Computed values

r2SCAN predicts that monoclinic Cs₂CaCd₂S₄ (cesium calcium cadmium sulfide) (C2/m, monoclinic) (+2.4% uniaxial deformation along [100]) has an ε(0) of 12.
OFR2 gives monoclinic OsRuSb₄ (osmium ruthenium antimonide) (P2/m, monoclinic) (remark: doubtful: the gap is so narrow that the bands may be inverted) an electron band mass of 0.73 m₀.
MVS gives monoclinic Au₃Sn₆BiSb₂ (gold tin bismuth antimonide) (C2/m, monoclinic) (-1.5% uniaxial deformation along [001]) a density of states N(E) averaged over approximately E_F ± 0.4 eV of 0.406 states/eV per atom.
HSE06 gives tetragonal BrILi₄O (I4mm, tetragonal) a formation enthalpy of -1.7 eV atom⁻¹.
PBEsol gives Ca2TaNbO7 (Cm) (remark: doubtful) an electron band mass of 2.73 m₀.
HSE06 gives PbAg2S2 (P-3m1) a formation enthalpy of -0.3 eV atom⁻¹.
PBEsol gives tetragonal BaFeRhP₂ (barium iron rhodium phosphide) (I4̄m2, tetragonal) a density of states N(E) averaged over approximately E_F ± 0.2 eV of 0.444 states/eV per atom, a VRH shear modulus G of 59.20 GPa, a Young's modulus (Voigt–Reuss–Hill average) of 148.2 GPa, an elastic stiffness coefficient c11 of 208.5 GPa, an elastic stiffness coefficient c12 of 77.35 GPa and an elastic stiffness coefficient c13 of 57.37 GPa.
r2SCAN-L gives chalcopyrite As₂GeMg a volume of 25 Å^3/atom.
PBEsol predicts that Al4Si4As3P (Cm) (remark: doubtful) has an electron band mass of 0.33 m₀.
rev-vdW-DF2 predicts that rhombohedral GaAlO₃ (gallium aluminum oxide) (R3m, rhombohedral) (1.5 GPa) has a softest optical mode frequency at q = 0 (negative if unstable) of 130.3 cm-1, a mean phonon thermal conductivity κ_ph at a temperature of 300 K of 5.848 W m-1 K-1, a basal-plane (⊥ c) lattice thermal conductivity at T = 300 K of 5.603 W m-1 K-1, a κ_L,c(300 K) of 6.337 W m-1 K-1 and a directionally averaged lattice thermal conductivity at 300 K without isotope scattering of 5.864 W m-1 K-1.
MN15 gives trigonal Mg₂CdP₂ (magnesium cadmium phosphide) (P3m1, trigonal) (constrained to the Mg₂ZnP₂ lattice) a calculated lowest direct bandgap of 3.706 eV.
optB88-vdW gives ZrNbMo (I4mm) a density of states N(E) averaged over approximately E_F ± 0.2 eV of 1.189 states/eV per atom and an avg. Fermi velocity v_F of 3.278 10⁵ m/s.